| crystal | symmetry | case | experimental value | method | calculated band gap [eV] |
|---|---|---|---|---|---|
| hcp W | - | - | W (Im-3m): band gap 0 eV (a metal, no gap) | r²SCAN+SOC | 0.0 |
| Y₂Ni₆AlTl₃ | C2/m, no. 12 | +3% biaxial (100) strain at constant perpendicular cell length | - | vdW-DF-C09 | 0.0 |
| Pb₂MgSbBi | Cmc2₁, no. 36 | same cell size and shape as Ca₂MgSbBi | - | hybrid DFT (HSE06) | 0.0 |
| Mn3As | Pm-3n | - | - | PBEsol+SOC | 0.0 |